## NpIn₂RbBr₆ (R3, No. 146)
r²SCAN+U results
average Bader volume of Rb: 29.1 Å3
average Bader volume of In: 34.0 Å3
average Bader volume of Np: 22.6 Å3
average Bader volume of Br: 43.4 Å3

## PdTi₂Si₂ (C2/m, No. 12)
r2SCAN meta-GGA results
average Bader volume of Ti: 11.0 Å3
average Bader volume of Pd: 18.8 Å3
average Bader volume of Si: 17.1 Å3